{"formula": "La3Pd2Al4", "sg": "C2/m", "xc": "r2SCAN", "electric field gradient Vzz at Pd [×10²¹ V/m²]": 2.67, "Pd quadrupolar asymmetry parameter ηQ": 0.25, "Pd quadrupolar coupling magnitude [MHz]": 42.6, "highest ν_NQR(Pd) [MHz]": 12.6}
{"formula": "LaMgBi3", "sg": "Pbcm", "xc": "r2SCAN+rVV10", "electric field gradient Vzz at La [×10²¹ V/m²]": -1.73, "La quadrupolar asymmetry parameter ηQ": 0.56, "La quadrupolar coupling magnitude [MHz]": 8.62, "highest ν_NQR(La) [MHz]": 1.79, "electric field gradient Vzz at Mg [×10²¹ V/m²]": 0.49, "Mg quadrupolar asymmetry parameter ηQ": 0.02}
{"formula": "Cd3(CO3)(SeO3)(OH)2", "sg": "Pnma", "xc": "r2SCAN + SOC", "spin-orbit-induced spin splitting in the valence band [meV]": 0.00, "VB spin-splitting coefficient α [eV Å]": 0.00, "conduction-band spin splitting [meV]": 0.00, "linear spin-splitting coefficient of the conduction band [eV Å]": 0.00}
{"formula": "SrIrVO6", "sg": "C2", "case": "193Ir Mössbauer spectrum", "xc": "r2SCAN", "Ir isomer shift relative to Ir metal [mm/s]": -0.02}
{"formula": "C12H11NO7", "sg": "P-1", "xc": "r2SCAN+rVV10", "me* [m₀]": 13.00}
{"formula": "Ba12Pt2Ag5", "sg": "C2/m", "xc": "r2SCAN", "DOS(EF) [per eV per atom]": 0.68}
{"formula": "Tl4Cu3F10", "sg": "I4/mmm", "xc": "r2SCAN+U", "energy above the hull (EAH) [meV atom⁻¹]": 31, "crystal density [g cm⁻³]": 7.75, "formation energy with SOC [eV atom⁻¹]": -1.859}
{"formula": "ZrNbAs", "sg": "Pnma", "xc": "r2SCAN", "K0 [GPa]": 166}
{"formula": "Fr3Ru2O8", "sg": "R-3m", "xc": "r2SCAN", "average partial charge on francium by Bader partitioning [e]": 0.92, "average partial charge on ruthenium by Bader partitioning [e]": 2.15, "average partial charge on oxygen by Bader partitioning [e]": -0.88}
{"formula": "AgAl3As2Se2", "sg": "P-4m2", "xc": "r2SCAN", "4d orbital population per Ag atom (occupied states)": 9.9, "occupied Ag 4d band centre relative to the VBM [eV]": -3.22, "3p orbital population per Al atom (occupied states)": 1.7, "4s orbital population per As atom (occupied states)": 1.4, "occupied As 4s band centre relative to the VBM [eV]": -11.05, "4p orbital population per As atom (occupied states)": 3.9}
{"formula": "La2ScSnC", "sg": "P4/mmm", "xc": "r2SCAN", "centre of gravity of the occupied Sn 5s states with respect to the Fermi energy [eV]": -7.23, "5p orbital population per Sn atom (occupied states)": 3.0, "centre of gravity of the occupied Sn 5p states with respect to the Fermi energy [eV]": -1.93, "2p orbital population per C atom (occupied states)": 3.3, "centre of gravity of the occupied C 2p states with respect to the Fermi energy [eV]": -2.16}
{"formula": "diarsenic pentaselenide", "sg": "Fdd2", "xc": "r2SCAN+rVV10", "E(VB) − E(VB−1) [eV]": 0.00}